DFT results

## hydroxylated bixbyite Y2O3(111) substrate with 3.1 × 10¹⁴ bridging OH groups/cm², surface Y atom (bonded to 5 O, and to Cl of the adsorbate; 1.5 Å below the adsorbate-free surface's top heavy atom; one of 3 alike) beside reacted SiMe3Cl (split into C3H9Si (on O) and Cl (on Y)), 0.52 nm⁻² coverage
r2SCAN+rVV10 results
remark: other products may be lower
shortest bond length Y-O: 2.25 Å
longest bond length Y-O: 2.33 Å
bond length Y-Cl (to the adsorbate): 2.98 Å